crystal, symmetry, theory, remark, highest zone-center phonon [cm⁻¹]
hexagonal PbHgFe₄, No. 187, MACE-MPA-0 (machine-learned potential), without LO-TO splitting, 201